Computed values

1. BaHfP2O8 (P-3m1): v2-sregTM calculated minimum direct band gap 4.734 eV
2. O4SbSc (P21/c): GGA-PBEsol calculated minimum direct band gap 2.238 eV